We ran LDA on trigonal ReSSe in P3m1 and found that its DOS within ~0.4 eV of E$_F$ is 0.683 states/eV per atom.